Simulation summary

Formula, Space group, System, Functional, Remark, Result
Al3 Ga1 P4, "P-43m, no. 215", "Mo_Al defect, an ordered alloy", r²SCAN with HSE06 band edges, less sure for a partly filled d or f shell, (+1/0) thermodynamic transition level above the valence band edge 1.37 eV; (+1/0) thermodynamic transition level below the conduction band edge 0.94 eV; (0/−1) thermodynamic transition level above the valence band edge 2.05 eV; (0/−1) thermodynamic transition level below the conduction band edge 0.26 eV
Ga1 In1 O4 Zn1, "P2/m, no. 10", "Ga_Zn–Li_Zn center, with its cations ordered, in its lowest form at each charge", DFT-HSE06, not checked against measurements, "(+1/0) thermodynamic transition level above the valence band edge 0.30 eV; d(ET − EV)/dp, +1/0 level -26 meV/GPa; pressure dependence of the (+1/0) level depth below EC, d(EC − ET)/dP 50 meV/GPa"
In adatom on free-standing monolayer 2H-MoSe2, -, -, rev-vdW-DF2, such values missed their lab check, (+1/0) thermodynamic transition level above the valence band edge 1.10 eV; (+1/0) thermodynamic transition level below the conduction band edge 0.40 eV; defect level ε(+1/0) with respect to the vacuum level -4.44 eV; (0/−1) thermodynamic transition level above the valence band edge 1.78 eV; (0/−1) thermodynamic transition level below the conduction band edge -0.29 eV; defect level ε(0/-1) with respect to the vacuum level -3.75 eV
2H-MoTe2, P63/mmc, P on Mo's site, G0W0@r²SCAN + r²SCAN+rVV10 relaxation energies, not converged with the cell's size; not checked against measurements, (0/−1) thermodynamic transition level above the valence band edge 0.56 eV
mixed W/Se divacancy in a suspended 2H-WSe2 monolayer, -, -, dielectric-dependent range-separated hybrid r²SCAN, such values missed their lab check, (−1/−2) thermodynamic transition level above the valence band edge 2.29 eV; (−1/−2) thermodynamic transition level below the conduction band edge 0.28 eV; defect level ε(-1/-2) with respect to the vacuum level -3.47 eV
monoclinic ZrO2, -, "C_O defect, on the 4e site with 3 Zr + 1 O neighbours at a mean 2.21 Å", G0W0@r²SCAN + r²SCAN relaxation energies, an unsure finite-size correction; the host's gap may be too narrow; not converged with the cell's size; not checked against measurements, (+4/+3) thermodynamic transition level above the valence band edge 2.56 eV
C, "Fd-3m, no. 227", "As_C–Mg_C center, in its lowest form at each charge", DFT-r2SCAN, -, "(+1/0) thermodynamic transition level above the valence band edge 1.86 eV; d(ET − EV)/dp, +1/0 level 8 meV/GPa; pressure dependence of the (+1/0) level depth below EC, d(EC − ET)/dP -3 meV/GPa"
monoclinic HfO2, "P2_1/c, no. 14", "Na_Hf defect, net spin 1 μB at charge 0 and 0 μB at charge -1, in a metastable form at charge 0", HISS, this method missed its lab check, (0/−1) thermodynamic transition level above the valence band edge 1.65 eV; (0/−1) thermodynamic transition level below the conduction band edge 4.92 eV
free-standing ML β-ZrNCl containing one C_Cl point defect, -, -, DFT-HSE06, such values missed their lab check, (+2/+1) thermodynamic transition level above the valence band edge 0.67 eV; (+2/+1) thermodynamic transition level below the conduction band edge 2.22 eV; defect level ε(+2/+1) with respect to the vacuum level -6.76 eV; (+1/0) thermodynamic transition level above the valence band edge 2.06 eV; (+1/0) thermodynamic transition level below the conduction band edge 0.83 eV; defect level ε(+1/0) with respect to the vacuum level -5.37 eV
As2 Se3, "C2/m, no. 12", "Cu_As defect, on the 4i site with 6 Se neighbours at a mean 2.68 Å", r²SCAN+rVV10 with HSE06 band edges, less sure for a partly filled d or f shell; a charge may not be stable; a lower state may be missing; this method missed its lab check, (−2/−4) thermodynamic transition level above the valence band edge 0.94 eV; (−2/−4) thermodynamic transition level below the conduction band edge 0.12 eV
α-Al2O3, R-3c, interstitial Ar, r²SCAN with HSE06 band edges, the carriers may be the host's own; a lower state may be missing; the guest may have taken a host atom's site; an unsure finite-size correction; the host's gap may be too narrow; the carriers probably lie mostly on the host's atoms, (+3/+2) thermodynamic transition level above the valence band edge 1.62 eV; (+3/+2) thermodynamic transition level below the conduction band edge 6.49 eV
an adatom of H on free-standing monolayer SnO, -, -, DFT-HSE06, the defect holds the carrier little better than the perfect sheet does; an unsure charge correction; such values missed their lab check, (−1/−2) thermodynamic transition level above the valence band edge 4.53 eV; (−1/−2) thermodynamic transition level below the conduction band edge -0.54 eV; defect level ε(-1/-2) with respect to the vacuum level -1.57 eV
ordered inverse spinel Zn2SnO4, "P4_122, no. 91", "In_Zn defect, on the 4a site with 6 O neighbours at a mean 2.13 Å", r²SCAN with HSE06 band edges + a hydrogenic model with r²SCAN's band mass, the host's gap may be too narrow; this method missed its lab check, (+1/0) thermodynamic transition level above the valence band edge 3.24 eV; (+1/0) thermodynamic transition level below the conduction band edge 0.03 eV
bixbyite In2O3, Ia-3, "La on In's site, on the 24d site with 6 O neighbours at a mean 2.19 Å", DD-RSH-CAM, less sure for a partly filled d or f shell; a charge may not be stable; the host's gap may be too wide, (+1/0) thermodynamic transition level above the valence band edge 1.21 eV; (+1/0) thermodynamic transition level below the conduction band edge 2.47 eV
zincblende BN, -, Y_B defect, DFT-HSE06, not converged with the cell's size; the host's gap may be too narrow, (+1/0) thermodynamic transition level above the valence band edge 0.29 eV; (+1/0) thermodynamic transition level below the conduction band edge 5.50 eV
interstitial S atom inside a free-standing 2H-WS2 monolayer at +2% biaxial strain, -, -, rev-vdW-DF2, the same atoms are lower as another defect; an unsure charge correction; such values missed their lab check, (0/−2) thermodynamic transition level above the valence band edge 1.96 eV; (0/−2) thermodynamic transition level below the conduction band edge -0.51 eV; defect level ε(0/-2) with respect to the vacuum level -3.91 eV
cubic SrTiO3, "Pm-3m, no. 221", H_O defect, DD-RSH-CAM, this method missed its lab check, (+1/0) thermodynamic transition level above the valence band edge 3.94 eV; (+1/0) thermodynamic transition level below the conduction band edge 0.33 eV
monoclinic Ga2O3, -, "Rh_Ga defect, in its lowest form at each charge", DFT-r2SCAN, not checked against measurements, "(+1/0) thermodynamic transition level above the valence band edge 0.98 eV; d(ET − EV)/dp, +1/0 level 6 meV/GPa; pressure dependence of the (+1/0) level depth below EC, d(EC − ET)/dP 39 meV/GPa"
As1 Ga1, -, Al_i defect, DFT-HSE06, "a charge may not be stable; a lower state may be missing; the guest may have taken a host atom's site; spin-orbit coupling matters here, and is left out; this method missed its lab check", (+3/+1) thermodynamic transition level above the valence band edge 0.21 eV; (+3/+1) thermodynamic transition level below the conduction band edge 1.15 eV
single interstitial Mo atom in a-GeSe2, -, mean over cells' lowest sites, r²SCAN+rVV10 on r²SCAN geometries, not checked against measurements; a learned potential made the glass; the guest binds to a flaw of the glass in some cells; charge or spin leaves the guest in some cells; inside a band, (+3/+2) thermodynamic transition level above the valence band edge -0.61 eV
alpha-quartz SiO2, -, "B_Si defect, net spin 1 μB at charge 0 and 0 μB at charge -1", DD-r²SCAN, -, (0/−1) thermodynamic transition level above the valence band edge 3.83 eV; (0/−1) thermodynamic transition level below the conduction band edge 6.75 eV
interstitial Ru solute atom in hydrogenated amorphous silicon carbonitride SiCN:H (21% H), -, mean over cells' lowest sites, r²SCAN+rVV10 on r²SCAN geometries, not checked against measurements; the glass is a bond-switching model; the guest binds to a flaw of the glass in some cells; charge or spin leaves the guest in some cells; inside a band, (+4/+3) thermodynamic transition level above the valence band edge -1.38 eV; (+2/+1) thermodynamic transition level above the valence band edge -0.22 eV
V_S in free-standing phosphorene-like (puckered) monolayer SnS, -, -, r²SCAN+rVV10, such values missed their lab check, (+1/0) thermodynamic transition level above the valence band edge 0.51 eV; (+1/0) thermodynamic transition level below the conduction band edge 1.36 eV; defect level ε(+1/0) with respect to the vacuum level -4.44 eV; (0/−1) thermodynamic transition level above the valence band edge 1.58 eV; (0/−1) thermodynamic transition level below the conduction band edge 0.29 eV; defect level ε(0/-1) with respect to the vacuum level -3.37 eV
zinc-blende GaP, F-43m, "N on P's site next to a vacancy of P, in its lowest form at each charge", DFT-r2SCAN, one charge would lose its carrier to a band; not checked against measurements, "(+3/+1) thermodynamic transition level above the valence band edge -0.11 eV; d(ET − EV)/dp, +3/+1 level -84 meV/GPa; pressure dependence of the (+3/+1) level depth below EC, d(EC − ET)/dP 65 meV/GPa"